{"formula": "MnPd5Al", "sg": "P4/mmm", "xc": "DFT (r2SCAN)", "mean Bader charge on manganese atoms [e]": 0.97, "mean Bader charge on palladium atoms [e]": -0.60, "mean Bader charge on aluminum atoms [e]": 2.01}
{"formula": "Mn3InC", "sg": "Pm-3m", "xc": "DFT (r2SCAN)", "magnitude of CQ(In) [MHz]": 44.5, "highest In NQR frequency [MHz]": 7.41, "main component Vzz of the EFG tensor at C [×10²¹ V/m²]": -0.49, "(Vxx − Vyy)/Vzz at the C site": 0.00}
{"formula": "Yb2Ru2O7", "sg": "Fd-3m", "xc": "DFT (r2SCAN)", "electron occupation of the 5d subshell per ytterbium atom": 1.0, "band center ε_5d − EF of occupied Yb states [eV]": -4.64, "electron occupation of the 4f subshell per ytterbium atom": 13.1, "band center ε_4f − EF of occupied Yb states [eV]": -1.98, "electron occupation of the 4d subshell per ruthenium atom": 5.8, "band center ε_4d − EF of occupied Ru states [eV]": -3.75}
{"formula": "CsInUTe3", "sg": "P21/m", "xc": "r2SCAN+rVV10", "site-resolved magnetic moment (U) [μ_B]": 2.46}
{"formula": "LiBC4O8", "sg": "Pnma", "xc": "r2SCAN with spin–orbit coupling", "spin-splitting energy ΔE (VB) [meV]": 0.00, "spin-splitting parameter α of the valence band [eV Å]": 0.00, "conduction band spin-splitting energy [meV]": 0.00, "spin-splitting coefficient α for conduction electrons [eV Å]": 0.00}
{"formula": "CsNaPtBi2", "sg": "Cmcm", "xc": "r2SCAN+rVV10", "E_form [eV/atom]": -0.41}
{"formula": "Hf11N12", "sg": "P-1", "xc": "hybrid DFT (HSE06)", "computed VBM–CBM gap [eV]": 0.00}
{"formula": "PdAuS2", "sg": "R-3m", "xc": "DFT (r2SCAN)", "density of states at the Fermi level with spin-orbit coupling [per eV per atom]": 0.57}
{"formula": "KTlNiF6", "sg": "P-31c", "xc": "r2SCAN+U", "electron occupation of the 3p subshell per potassium atom": 6.0, "centre of gravity of the occupied K 3p states with respect to the top of the valence band [eV]": -10.00, "electron occupation of the 6s subshell per thallium atom": 0.7, "centre of gravity of the occupied Tl 6s states with respect to the top of the valence band [eV]": -5.43, "electron occupation of the 6p subshell per thallium atom": 0.5, "centre of gravity of the occupied Tl 6p states with respect to the top of the valence band [eV]": -3.35}
{"formula": "Hf3FePt12", "sg": "P4/mmm", "xc": "DFT (r2SCAN)", "electron occupation of the 5d subshell per hafnium atom": 2.9, "band center ε_5d − EF of occupied Hf states [eV]": -4.08, "electron occupation of the 3d subshell per iron atom": 6.3, "band center ε_3d − EF of occupied Fe states [eV]": -4.47, "electron occupation of the 5d subshell per platinum atom": 9.0, "band center ε_5d − EF of occupied Pt states [eV]": -3.76}
{"formula": "Pd4AgAu", "sg": "Cmmm", "xc": "DFT (r2SCAN)", "mean Bader charge on palladium atoms [e]": -0.01, "mean Bader charge on silver atoms [e]": 0.23, "mean Bader charge on gold atoms [e]": -0.19}
{"formula": "Sc4GaS2", "sg": "Cmcm", "xc": "DFT (r2SCAN)", "electron occupation of the 3d subshell per scandium atom": 1.9, "band center ε_3d − EF of occupied Sc states [eV]": -2.28, "electron occupation of the 4s subshell per gallium atom": 1.3, "band center ε_4s − EF of occupied Ga states [eV]": -6.27, "electron occupation of the 4p subshell per gallium atom": 2.8, "band center ε_4p − EF of occupied Ga states [eV]": -1.68}
{"formula": "RbBa3BiO6", "sg": "R-3c", "xc": "DFT (r2SCAN)", "E_form [eV/atom]": -2.20}
{"formula": "Mn6Ga2CN", "sg": "Fm-3m", "xc": "DFT (r2SCAN)", "volume [Å³/atom]": 12.4}
{"formula": "LaPdPt", "sg": "Cmcm", "xc": "DFT (r2SCAN)", "wavelength at the reflectance minimum [nm]": 570, "minimum reflectance of the dip [%]": 46}
{"formula": "Ce2H2BrCl3", "sg": "P3m1", "xc": "r2SCAN+rVV10", "μ0M [T]": 0.13}
{"formula": "Ba2AlPaO6", "sg": "Fm-3m", "xc": "DFT (r2SCAN)", "minimum aluminum–oxygen bond distance d_min [Å]": 1.96, "minimum protactinium–oxygen bond distance d_min [Å]": 2.18, "minimum barium–oxygen bond distance d_min [Å]": 2.93}
{"formula": "CaPdAlSi2", "sg": "I-4m2", "xc": "DFT (r2SCAN)", "density of states at the Fermi level [per eV per atom]": 0.21}
{"formula": "Ac2Hg3O6", "sg": "C2/m", "xc": "r2SCAN shifted to the HSE06 gap", "refractive index extrapolated to infinite wavelength": 2.05, "high-frequency dielectric constant": 4.22, "589 nm refractive index": 2.11, "long-wavelength birefringence": 0.319, "Δn at 589 nm": 0.352, "Abbe number Vd": 26}
{"formula": "K2BaCd2H8", "sg": "R-3m", "xc": "r2SCAN with spin–orbit coupling", "spin-splitting energy ΔE (VB) [meV]": 0.00, "spin-splitting parameter α of the valence band [eV Å]": 0.00, "conduction band spin-splitting energy [meV]": 0.00, "spin-splitting coefficient α for conduction electrons [eV Å]": 0.00}
{"formula": "Y3Ni2PtIn3", "sg": "P-62m", "xc": "DFT (r2SCAN)", "ε′(633 nm)": 3.9, "imaginary part of the dielectric function at 633 nm": 17}
{"formula": "TlCuHfSe3", "sg": "Cmcm", "xc": "r2SCAN shifted to the HSE06 gap", "refractive index extrapolated to infinite wavelength": 3.10, "high-frequency dielectric constant": 9.64, "589 nm refractive index": 3.51, "long-wavelength birefringence": 0.276, "Δn at 589 nm": 0.576, "direct absorption onset at α = 1 μm⁻¹ [eV]": 1.36}
{"formula": "BaLaAuS3", "sg": "Pnma", "xc": "r2SCAN+rVV10", "centre of gravity of the occupied Au 5d states with respect to the top of the valence band [eV]": -3.53, "electron occupation of the 3p subshell per sulfur atom": 4.9, "centre of gravity of the occupied S 3p states with respect to the top of the valence band [eV]": -2.26}
{"formula": "Mn2AuC", "sg": "P63/mmc", "xc": "DFT (r2SCAN)", "wavelength at the reflectance minimum [nm]": 420, "minimum reflectance of the dip [%]": 44}